Calculated properties

crystal, symmetry, method, remark, energy of mixing from UPdAu4 and UPtAu4 in the F-43m structure [meV/atom]
U4PdPt3Au16, No. 215, PBEsol, doubtful: the cell and its end members may not have kept one structure, -9.958